Computed values

DFT-PBE run on RuNiAl2 intermetallic [P4/mmm], -3% biaxial strain in the (001) plane finished: lowest zone-centre optic mode frequency (negative when imaginary) = 177.3 cm^-1
GFN1-xTB (tight binding) run on tin germanide SnGe [P63mc] finished: lowest zone-centre optic mode frequency (negative when imaginary) = 27.32 cm^-1
DFT (LDA) run on TiSnSSe3, sheet finished: lowest zone-centre optic mode frequency (negative when imaginary) = 57.70 cm^-1
rVV10 run on Pb2SSe [P4/nmm] finished: lowest zone-centre optic mode frequency (negative when imaginary) = 16.68 cm^-1
DFT (LDA) run on In2TeSe [R3m] finished: lowest zone-centre optic mode frequency (negative when imaginary) = 36.38 cm^-1
DFT (LDA) run on cadmium mercury sulfide CdHgS2 [P3m1], +1.5% biaxial strain in the (0001) plane finished: lowest zone-centre optic mode frequency (negative when imaginary) = 31.34 cm^-1
DFT-PBEsol run on AlGaSbAs [Pmm2] finished: lowest zone-centre optic mode frequency (negative when imaginary) = 62.52 cm^-1
PBE+D3(BJ) run on O1-NiO2 [P-3m1], +1.5% biaxial strain in the (0001) plane, other dimensions held finished: lowest zone-centre optic mode frequency (negative when imaginary) = 469.2 cm^-1
GFN1-xTB (tight binding) run on nickel silicide NiSi2 [Fm-3m], at 12 GPa finished: lowest zone-centre optic mode frequency (negative when imaginary) = 230.7 cm^-1
DFT-PBEsol run on Sc2PBr [P4/mmm], at 4 GPa finished: lowest zone-centre optic mode frequency (negative when imaginary) = 97.18 cm^-1
vdW-DF-C09 run on B2 MgAg, +1.5% biaxial strain in the (111) plane, other dimensions held finished: lowest zone-centre optic mode frequency (negative when imaginary) = 197.4 cm^-1
PET-MAD-S 1.6+D3(BJ) (machine-learned potential) run on gamma-GaSe [R3m], +3% biaxial strain in the (0001) plane finished: lowest zone-centre optic mode frequency (negative when imaginary) = 56.79 cm^-1